Calculated properties

ThW$_2$O$_8$ (space group I4/m, tetragonal) by DFT-r2SCAN -> V/N 19.4 A^3/atom
BaAgSF (space group P4/nmm) by DFT-r2SCAN -> V/N 21.1 A^3/atom